First-principles data

| Crystal | System | Theory | Wiberg bond order between vanadium and the ligand's alcohol oxygen | Lowest vanadium–carboxyl oxygen Wiberg bond order | Maximum V–O(carboxyl) Wiberg bond index (WBI) | WBI(V–O_oxo) | Vanadium–hydroxo Wiberg bond order (WBO) | WBI for the V–O_water bond |
|---|---|---|---|---|---|---|---|---|
| [VO(C6H6O7)(OH)(H2O)] dissolved in water | distorted octahedral, singlet, ligand bound by 1 alcohol O and 2 carboxyl O, protonated at carboxyl O ×2; ligand, in any protonation state: citrate | ωB97M-V/SMD//B3LYP-D4 with no outer waters | 0.86 | 0.09 | 0.47 | 2.06 | 0.96 | 0.33 |